First-principles data

r²SCAN+rVV10 predicts that the point defect V_{S}^{0} in Mg6Ca12Sb4As2S9 [No. 12] has a vacancy-induced change in total magnetic moment of 0.00 μ_B. r²SCAN gives the point defect V_{O}^{0} in Ru3RhTl4O14 [No. 53] a vacancy-induced change in total magnetic moment of 0.01 μ_B.